DFT (r2SCAN) predicts that cubic TiCoPtZn (1 1 0) (F-43m, #216) (TiCoPtZn-terminated, with TiCoPtZn beneath) has a surface energy of 2.11 J/m2.